Computed values

Crystal, Space group, Case, lab value, Functional, Result
Ba2CuTaTe5, P-1, -, -, r2SCAN meta-GGA, density ρ 5.65 g/cm3; E_compound − E_competing phases 112 meV/atom; atomisation energy per atom 4.06 eV per atom
GdY3RuI5, No. 1, -, -, r2SCAN meta-GGA, G-modulus 13 GPa; elastic modulus (E) 32 GPa
rhombohedral GeSe, No. 160, nonmagnetic calculation, "GeSe (Pnma): formation enthalpy = -50.3 kJ/mol, or -0.261 eV/atom (298.15 K, fluorine combustion calorimetry)", r2SCAN+rVV10, formation enthalpy -0.2 eV per atom
Sc3MgPtP5, No. 156, -, -, r2SCAN+rVV10, average volume per atom 18 Å^3/atom
K2Cu4Fe2S5, I4/mmm, "double counting: fixed, bands: pbesol, kelvin: 600", -, PBEsol+DMFT at 600 K with a fixed double counting, "magnetic-ion character at the poorer band edge in DMFT, set to 0 if gapless or if a wide band determines the gap 0.00 %"
Nb6Mn6BeSi4C, P-62m, -, -, r2SCAN meta-GGA, density ρ 7.00 g/cm3; atomisation energy per atom 5.33 eV per atom; DOS at the Fermi level 0.626 per eV per atom
LiCoRh2F12, No. 148, -, -, r2SCAN+U+rVV10, G-modulus 27 GPa; elastic modulus (E) 66 GPa
Sb3Te2S, No. 164, (0001)-oriented surface, -, r2SCAN+rVV10, specific surface energy 0.2 J m⁻²